compound & symmetry & functional & atomic volume [Å^3/atom] \\
\hline
Ca$_3$Zn$_4$Al$_2$ & C2/m, no. 12 & DFT (r2SCAN) & 22 \\